With r²SCAN+rVV10, we obtain for Tm-doped monoclinic Hf$_{0.5}$Zr$_{0.5}$O$_{2}$ (P21/c) with Tm on 12.5% of cation sites and charge-compensating vacancies on 3.12% of O sites (stress-free, one quasi-random Hf14Zr14Tm4O62 cell) (remark: not checked against measurements) a shortest pseudocubic lattice parameter of 5.154 Å, a pseudocubic lattice parameter b$_{pc}$, with a$_{pc}$ ≤ b$_{pc}$ ≤ c$_{pc}$ of 5.212 Å and a longest pseudocubic lattice constant of 5.306 Å.